| Compound | Symmetry | Method | Result |
|---|---|---|---|
| PtCuGa | Pnma, #62 | r2SCAN | volume 13.8 Å³ per atom |
| CsNaH₂ | P4/nmm, #129 | r2SCAN+rVV10 | net magnetic moment 0.00 μB per atom |
| Rb₂MoBr₆ | P4/mnc, #128 | r2SCAN+U+rVV10 | net magnetic moment 0.00 μB per atom |
| FeTeI | Pmmn, #59 | r2SCAN+rVV10 | largest atomic moment 3.52 μB; magnetisation 0.00 T; size of the spin polarisation at Fermi level 0.0 %; lead of parallel spins over the best other order -140.5 meV per magnetic atom |